Calculated properties

A surface O atom (bonded to Si, and to V of the adsorbate; 0.3 Å below the adsorbate-free surface's top heavy atom) beside the adsorbed product of the step O-H* + VO(OiPr)3 → O-V(OH)(OiPr)3* on α-cristobalite SiO2(101) with 4.9 single silanols per nm² (coverage 0.61 per nm²) was studied in r2SCAN+rVV10 (remark: the product may have lower forms), where its bond length O-Si equals 1.61 Å and its bond length O-V (to the adsorbate) equals 1.85 Å. Within ωB97M-V//r2SCAN+rVV10, the reaction Sn* + NMe3(g) → Sn(NMe3)* at a top Sn atom (originally bonded to 5 O and 1 F) on SnO2(110) (rutile, fluorinated, F coverage 9.3 nm⁻²) (1.29 nm² cell) (remark: not checked against measurements; a state may be metastable; sensitive to the slab's thickness) is found to have a reaction energy of the ligand's uptake of -0.47 eV. Within r²SCAN, GaP (F-43m) at a substitutional Te doping level of 7.7×10²⁰ cm⁻³ (P-site dopant fraction x = 3.12%) (periodic array of neutral dopants, at the undoped r2SCAN lattice) (remark: not checked against measurements; rough, as the carriers share unlike valleys) is found to have a mean linear lattice strain if the cell were freed of 0.361 %, a linear lattice strain per dopant density of 4.67 Å³ and a calculated change in the band gap from the dopants' lattice strain alone of 0.018 eV. A C atom (in C4H10AlO; bonded to H, O and 2 C) of the adsorbed product of the step O-H* + AlMe2(OiPr) → O-AlMe(OiPr)* + CH4 on monoclinic ZrO2(001) hydroxylated to 7.5 bridged OH groups/nm² (coverage 0.93 per nm²) was studied in HSE06 ΔSCF on r2SCAN+rVV10 geometries (remark: not checked against measurements; the product may have lower forms), where its core-level C 1s binding-energy shift (relative to C bonded to H, O and 2 C in gaseous AlMe2(OiPr)) equals -0.89 eV. Within r2SCAN ΔSCF on r2SCAN+rVV10 geometries, a surface O atom (bonded to H and 3 Y; 0.6 Å below the adsorbate-free surface's top heavy atom) beside reacted HCOOH (split into CHO2 (on Y) and H (on O)) on hydroxylated bixbyite Y2O3(111), with 3.1 bridging OH per nm² (coverage 0.52 per nm²) (remark: its lab check passed, but had no case like this; other products may be lower) is found to have a core-level O 1s binding energy (from the vacuum level of the adsorbate-free surface, calibrated to one measured line) of 535.76 eV, a core-level O 1s binding-energy shift (relative to the substrate's own line) of 2.86 eV, an initial-state part of the O 1s shift (relative to the substrate's own line) of 1.53 eV and a final-state (screening) part of the O 1s shift (relative to the substrate's own line) of 1.33 eV. Within optB88-vdW//rev-vdW-DF2, the CH3 adsorbate on the CoSi(100) slab with mixed Co–Si termination and a pre-existing Co adlayer of 20.5 atoms/nm² (1.17 nm² cell) (remark: the same calculation in rev-vdW-DF2 missed its lab check on clean surfaces) is found to have an adsorption energy (negative if bound) of -2.27 eV and a change in adsorption energy from the clean surface (positive if weaker) of -0.04 eV. Within r²SCAN, an In atom (bonded to 5 O at 2.01 to 2.45 Å) in a-In-Ga-O (cation ratio In:Ga = 1:1) (defect-free, quenched sample 7) (remark: such values missed their lab check, which had only other elements; a learned potential made the glass) is found to have a quadrupole coupling C_Q of ¹¹⁵In of -278 MHz and a field-gradient asymmetry η of 0.16. Within PBEsol, Ge/Ti-codoped Hf0.5Zr0.5O2 in the antipolar Pbca phase, 6.25 cation% Ge and 6.25 cation% Ti (stress-free, one quasi-random Hf14Zr14Ge2Ti2O64 cell) (remark: not checked against measurements) is found to have an energy relative to the polar Pca21 phase of 16.9 meV per formula unit. Within LAK ΔSCF on r2SCAN geometries, an O atom (neighbours Ga at 1.87 Å (which has 4 O), In at 2.08 Å (5 O), In at 2.11 Å (5 O)) in amorphous In-Ga oxide (In:Ga = 1:2) (defect-free, quenched sample 8) (remark: not checked against measurements; a learned potential made the glass) is found to have a core-level O 1s binding-energy shift (relative to its element's mean in the defect-free film) of -0.17 eV. gaseous AgCl(PH3) (name: chloro(phosphine)silver) was studied in G0W0@ωB97X-D3(BJ)//ωB97X-D3(BJ) (remark: not checked against measurements), where its binding energy of occupied level 7 (counted from the highest, with levels of like energy grouped) equals 15.7 eV, its binding energy of occupied level 8 (counted from the highest, with levels of like energy grouped) equals 22.7 eV and its binding energy of occupied level 9 (counted from the highest, with levels of like energy grouped) equals 22.7 eV. crystalline InGaZnO4 (R3m) containing 4.9×10²⁰ cm⁻³ of substitutional Si on 4% of the Zn positions (crystal with Ga and Zn in separate layers, periodic array of neutral dopants, at the undoped r2SCAN lattice, site symmetry m, no spin-orbit coupling) was studied in r²SCAN (remark: the same calculation in HSE06 missed its lab check), where its optical effective mass along c (undoped host with as many electrons in rigid bands) equals 0.424 m_e and its optical effective mass perpendicular to c (undoped host with as many electrons in rigid bands) equals 0.411 m_e. Within harmonic transition-state theory on RPBE//rev-vdW-DF2, the breakup of surface-bound (CH3)2NNH2 into adsorbed N(CH3)2 and NH2 fragments on the (0001) face of ruthenium already carrying 2.0 CH2CHCHCH2 per square nanometer (1.02 nm² cell) (remark: may be too fast, as any rise to the separated fragments isn't counted; the reactant is unbound in this method, so this means little) is found to have a log10 of the forward rate constant in s⁻¹ (200 °C) of 10.6, a log10 of the forward rate constant in s⁻¹ (300 °C) of 11.1 and a log10 of the forward rate constant in s⁻¹ (400 °C) of 11.4. amorphous gallium zinc oxide (5:1 Ga:Zn) with one O replaced by Cl was studied in r²SCAN (remark: a learned potential made the glass; not checked against measurements; the sites that gave a value needn't be typical), where its standard deviation over sites of the reaction energy of filling the O vacancy (from ½Cl2, charge +2 when empty and +1 when filled, Fermi level at the conduction band minimum) equals 0.66 eV. Within r2SCAN ΔSCF on r2SCAN+rVV10 geometries, a Co atom (in C11H10Co2O5; bonded to 4 C, and to 4 Co of the surface) of the adsorbed product of the step CCTBA → CO* + C11H10Co2O5* (CCTBA dissociates at its Co-C bond) on adsorbate-free Co (0001) facet (coverage 1.19 per nm²) (remark: its lab check passed, but had no case like this; the product may have lower forms; about the mean of a spin-split line; less sure for a transition metal in a compound) is found to have a core-level Co 2p3/2 binding-energy shift (relative to the substrate's own line) of 0.56 eV, an initial-state part of the Co 2p3/2 shift (relative to the substrate's own line) of 0.06 eV and a final-state (screening) part of the Co 2p3/2 shift (relative to the substrate's own line) of 0.50 eV. Within r2SCAN+rVV10 + harmonic transition-state theory on rescaled r2SCAN geometries and vibrations, interstitial P diffusion in tetragonal TiAl3 (I4/mmm) (on the way P takes a site of Al and pushes that atom out, in the fastest direction, along [001], under 1 bar of P2, as if the solution stayed dilute and no compound formed) (remark: not checked against measurements) is found to have a log10 of the permeability in atoms/(m s) (100 °C) of -6.2, a log10 of the permeability in atoms/(m s) (400 °C) of 4.8 and a log10 of the permeability in atoms/(m s) (800 °C) of 9.9. an interstitial O2 molecule in a-GaZnO with Ga:Zn = 1:2 (mean over sites beside voids) was studied in HSE06 (relaxed in HSE06) (remark: a learned potential made the glass; not checked against measurements, and a related check on crystals missed), where its transition level below conduction band (0/-2) equals 0.72 eV, its transition level below conduction band (0/-1) equals 0.75 eV and its transition level below conduction band (-1/-2) equals 0.69 eV. Within HSE06, Al on Si's site next to interstitial H in ZrSiO4 (I41/amd) (in its lowest form at each charge) (remark: the pair may not be bound; not checked against measurements) is found to have a transition level above the valence band top at a hydrostatic volume change of -1.5% (0/-2) of 5.262 eV, a transition level above the valence band top at a hydrostatic volume change of +1.5% (0/-2) of 5.189 eV, a transition level above the valence band top at -2% biaxial strain in the (001) plane (0/-2) of 5.195 eV, a transition level above the valence band top at +2% biaxial strain in the (001) plane (0/-2) of 5.239 eV, a transition level above the valence band top at -1% strain under uniaxial stress along [100] in the most favourable orientation (0/-2) of 5.230 eV and a transition level above the valence band top at +1% strain under uniaxial stress along [100] in the most favourable orientation (0/-2) of 5.242 eV. A Ga atom (bonded to 4 O at 1.83 to 1.91 Å) (the lower in coupling of 2 such) in amorphous In-Ga-Zn oxide (In:Ga:Zn = 1:1:2) (defect-free, quenched sample 8) was studied in r²SCAN (remark: such values missed their lab check; a learned potential made the glass), where its quadrupole coupling C_Q of ⁷¹Ga equals -10.3 MHz and its field-gradient asymmetry η equals 0.84. The P interstitial in cubic AlAs (charge -1) was studied in r²SCAN, where its distance from P to Al (the nearest Al) equals 2.26 Å, its stretching force constant between P and Al (the nearest Al) equals 9.8 eV/Å², its distance from P to As (the nearest As) equals 2.31 Å, its stretching force constant between P and As (the nearest As) equals 9.9 eV/Å², its distance from P to Al (the 2nd to 3rd nearest Al) equals 2.41 Å and its stretching force constant between P and Al (the 2nd to 3rd nearest Al) equals 4.5 eV/Å². (Sc, Mo)-codoped t-ZrO2 (P42/nmc) with dopants on 12.5% and 6.25% of cation sites, respectively (stress-free, one quasi-random Zr26Sc4Mo2O64 cell) was studied in PBEsol (remark: not checked against measurements), where its mean optical permittivity equals 5.66. An Al-on-Hf substitution neighboring a N-on-O substitution in HfZrO4 (Pc) (polar orthorhombic phase, Hf and Zr in alternate (001) planes, charge -1, spin 1/2, on the O site with 2 Hf and 1 Zr at a mean 2.11 Å, about C1 symmetry, nucleus: Zr with 6 O at 2.01 to 2.34 Å and 1 N at 2.25 Å, 2.25 Å from the atom with the most spin) was studied in DD-PBE0 on HSE06 geometries (remark: this charge is never the stable one; the isotropic part is numerically unsure by about 3 MHz; the isotropic part lacks core polarization), where its isotropic ⁹¹Zr hyperfine coupling a equals 8.85 MHz. a (V_N + 2H) defect near the interface of Si3N4 on the polar surfaces of GaN (1.4 Å into the amorphous Si3N4 from interface 2, the N face, (000-1), of GaN against Si3N4) was studied in TASK (remark: one site in one model; shallow levels aren't counted; the passivant doesn't stay bonded at the defect), where its stable charge with the Fermi level at the VBM of GaN equals 3 e and its stable charge with the Fermi level at the CBM of GaN equals 1 e. An O atom (of a hydroxyl; neighbours In at 2.01 Å (which has 5 O), In at 2.16 Å (6 O), In at 2.49 Å (5 O); H at 1.043 Å; 1.04 Å from the defect) at interstitial H (charge +1; as a hydroxyl; nearest metals In at 2.5 Å, In at 2.6 Å, In at 2.6 Å, In at 2.7 Å and In at 3.2 Å) in a-InGaZnO (In:Ga:Zn = 10:1:1) (1 eV broadening, energy scale calibrated to ZnO's measured peak) was studied in r2SCAN with a full core hole (remark: such values missed their lab check; a learned potential made the glass), where its onset of the O K-edge absorption (where the cross-section reaches 0.25 Mb) equals 532.49 eV, its centroid of the O K-edge absorption (over 528 to 548 eV) equals 539.94 eV, its peak energy of the O K-edge absorption (1st of 2 peaks) equals 533.9 eV and its peak energy of the O K-edge absorption (2nd of 2 peaks) equals 541.0 eV. The reaction B-N + HBr → B-Br + H-N of one molecule with one B-N bond in SiBCN (amorphous, 8 at% H, model formula Si28B24N54C8H10) (at one 1.46 Å bond picked for a low transition state, with the attacked B bonded to 2 N and 1 C, and the leaving N to 1 B and 2 Si at angles of 109° and 114° to the bond) was studied in r2SCAN+rVV10 (remark: this method missed its lab check on reaction energies; the glass is a bond-switching model; this glass's gap and easiest reactions may be those of defects; the molecule falls apart with no barrier; the attacked bond doesn't fully break), where its reaction energy (from the free gas and the empty glass, negative if favourable) equals -1.21 eV.